DFT results

With RPBE on r2SCAN geometries, we obtain for slip by 1/2[1-11] on (110) in RhAl [Pm-3m] (under 3% compressive strain along the plane's normal, counting the work against that constant stress) (remark: not checked against measurements) a γ-surface energy at the full slip vector, atoms relaxed only perpendicular to the slip plane of 1503 mJ/m².